Simulation summary

Q: What does PBEsol ΔSCF on r2SCAN geometries give for a Pt atom (bonded to 1 H at 1.76 Å and 9 Pt at 2.73 to 2.86 Å; bonded to the added H; 2.0 Å into the electrode from the electrode's outer plane) at interstitial H (3.8 Å into the electrode from the electrode's outer plane) in a stack of m-HfO₂(010) between Pt(111) electrodes (remark: atoms' shifts narrowly missed their lab check; one small model of the interface; a lower structure may be missing)?
A: The Pt 4f BE shift vs. the same atom without the defect is 0.08 eV, the initial-state contribution to the Pt 4f core-level shift relative to the same atom without the defect is -0.05 eV and the final-state component of the Pt 4f CLS vs. the same atom in the defect-free cell is 0.13 eV.